Calculated properties

bilayer of BiTeI (Te-Bi-I from the bottom) in AbC CbA stacking, sites lettered from the bottom, anions in capitals
functional: HSE06-D3(BJ) on r2SCAN+rVV10 geometries
remark: not checked against measurements; sensitive to the layer spacing, which this method didn't relax
energy relative to AbC AcB stacking: 144.71 meV per unit cell

stack of two oppositely oriented CdCl₂ monolayers in the AbC CbA arrangement, sites lettered from the bottom, anions in capitals
functional: r2SCAN+rVV10
remark: not checked against measurements
energy relative to AbC AcB stacking: 59.64 meV per unit cell
interlayer spacing between the facing atomic planes: 3.644 Å

bilayer of BiTeCl (Cl-Bi-Te from the bottom) on BiTeCl (Te-Bi-Cl from the bottom) with its upper layer shifted 5/12 of the cell's long diagonal from AbC CbA stacking, sites lettered from the bottom, anions in capitals, AbC AcB is at 1/3
functional: r2SCAN+rVV10
remark: not checked against measurements
energy relative to AbC AcB stacking: 15.49 meV per unit cell
interlayer spacing between the facing atomic planes: 2.796 Å
electrostatic potential step (vacuum above minus below): -36.2 mV

ZnBr₂/HfSe₂ bilayer with CdI₂-type ZnBr₂ over HfSe₂, antiparallel, in AbC BaC stacking, sites lettered from the bottom, anions in capitals, strained to a common lattice
functional: rev-vdW-DF2
remark: not checked against measurements; sensitive to the choice of valence shells
energy relative to AbC AcB stacking: 9.28 meV per unit cell
interlayer spacing between the facing atomic planes: 3.230 Å

SnSe₂-supported ZrSSe layer (Se-Zr-S bottom to top) in the registry halfway between AbC AcB and AbC BaC, sites lettered from the bottom, anions in capitals, strained to a common lattice
functional: DFT (LDA)
remark: not checked against measurements
energy relative to AbC AcB stacking: 5.58 meV per unit cell
interlayer spacing between the facing atomic planes: 2.984 Å
electrostatic potential step (vacuum above minus below): 10.3 mV

antiparallel MgBr₂/HfSe₂ heterobilayer with AbC BaC stacking (MgBr₂ on top), sites lettered from the bottom, anions in capitals, strained to a common lattice
functional: r2SCAN+rVV10
remark: not checked against measurements
energy relative to AbC AcB stacking: 6.46 meV per unit cell
interlayer spacing between the facing atomic planes: 3.305 Å
electrostatic potential step (vacuum above minus below): 74.1 mV
interlayer shear mode of rigid layers: 12.1 cm-1
interlayer breathing mode of rigid layers: 28.4 cm-1
electron transfer from the lower layer to the upper: -1.69 ×10¹² cm⁻²

ZrSSe (Se-Zr-S from the bottom) on PtSe₂ bilayer with the PtSe₂ layer on AbC and the ZrSSe layer on CbA sites, sites lettered from the bottom, anions in capitals, strained to a common lattice
functional: HSE06-D3(BJ) on r2SCAN+rVV10 geometries
remark: not checked against measurements; sensitive to the layer spacing, which this method didn't relax
energy relative to AbC AcB stacking: 131.67 meV per unit cell

SnSSe monolayer (Se-Sn-S from the bottom) on ZrS₂, the upper layer displaced by 1/6 of the long diagonal of the cell relative to AbC CbA stacking, sites lettered from the bottom, anions in capitals, strained to a common lattice, AbC AcB is at 1/3
functional: r2SCAN+rVV10
remark: not checked against measurements
energy relative to AbC AcB stacking: 45.14 meV per unit cell
interlayer spacing between the facing atomic planes: 3.429 Å
electrostatic potential step (vacuum above minus below): -214.5 mV

PtSSe monolayer (Se-Pt-S from the bottom) on PtSe₂, the upper layer displaced by 1/6 of the long diagonal of the cell relative to AbC CbA stacking, sites lettered from the bottom, anions in capitals, strained to a common lattice, AbC AcB is at 1/3
functional: r2SCAN+rVV10
remark: not checked against measurements
energy relative to AbC AcB stacking: 66.22 meV per unit cell
interlayer spacing between the facing atomic planes: 3.538 Å
electrostatic potential step (vacuum above minus below): -704.7 mV

antiparallel MgBr₂/ZrSe₂ heterobilayer with AbC BaC stacking (MgBr₂ on top), sites lettered from the bottom, anions in capitals, strained to a common lattice
functional: r2SCAN+rVV10
remark: not checked against measurements
energy relative to AbC AcB stacking: 7.79 meV per unit cell
interlayer spacing between the facing atomic planes: 3.291 Å
electrostatic potential step (vacuum above minus below): 80.4 mV
interlayer shear mode of rigid layers: 12.7 cm-1
interlayer breathing mode of rigid layers: 30.2 cm-1
electron transfer from the lower layer to the upper: -1.86 ×10¹² cm⁻²

bilayer of HfSSe (Se-Hf-S from the bottom) on HfS₂ in AbC BaC stacking, sites lettered from the bottom, anions in capitals, strained to a common lattice
functional: optB86b-vdW
remark: not checked against measurements; sensitive to the choice of valence shells
energy relative to AbC AcB stacking: 3.13 meV per unit cell
interlayer spacing between the facing atomic planes: 3.085 Å